Calculated properties

- tetragonal Nb5Ir4Rh intermetallic (P4/mmm), (101) slab, 5.6 Å film: HSE06 calculated VBM–CBM gap 0.00 eV
- orthorhombic TaRh2 intermetallic (Cmmm), (100) slab, 3.9 Å film: r2SCAN DOS within ~0.2 eV of E_F 0.771 states/eV per atom
- monoclinic yttrium silver silicide Y3Ag2Si4(010) slab (C2/m), 4.2 Å film: LDA (remark: doubtful: it includes the strain energy of another functional's geometry) E_surf 1.39 J m⁻²
- TaIrZn2 (F-43m), (110) surface, 6.5 Å film: HSE06 (remark: doubtful: it includes the strain energy of another functional's geometry) E_surf 1.97 J m⁻²
- tetragonal yttrium zirconium arsenide Y2ZrAs3(110) slab (I4/mmm), 5.6 Å film: HSEsol DOS within ~0.2 eV of E_F 0.226 states/eV per atom
- monoclinic titanium vanadium sulfide TiVS3 (P2_1/m): PBEsol V/N 15.7 Å^3/atom
- orthorhombic cadmium mercury zinc telluride CdHg4Zn3Te8 (Cmm2), neutral native Hg interstitial, 32-atom cell: LDA (remark: doubtful) total magnetic moment per cell 0.000 μ_B
- PtSbSe (P213), (001) surface, 6.3 Å film: PBEsol E_vac − E_F 4.71 eV
- rhombohedral Nb3MoS7Se (R3m), neutral S vacancy (site 7 of 7), 36-atom cell: r2SCAN+rVV10 mean outward displacement of first-shell atoms from the defect site 0.192 angstrom, maximum displacement of a host atom from its unrelaxed position 0.527 angstrom
- tetragonal SrPdAuSn2 intermetallic (P4/nmm): r2SCAN unit-cell parameter a 4.687 angstrom, cell length c 10.94 angstrom, mass density 8.684 g/cm3, avg. NN distance r_NN 2.854 angstrom, minimum atomic pair distance r_min 2.637 angstrom
- orthorhombic Zr2Co2Al intermetallic (Immm), (010) slab, 15.6 Å film: SevenNet-l3i5 (machine-learned potential) E_surf 2.01 J m⁻²
- trigonal GaAl5N4P2 (P3m1), neutral N vacancy (site 2 of 4), 36-atom cell: PBEsol (remark: doubtful) total magnetic moment per cell 0.200 μ_B, largest local magnetic moment (spin contribution) 0.009 μ_B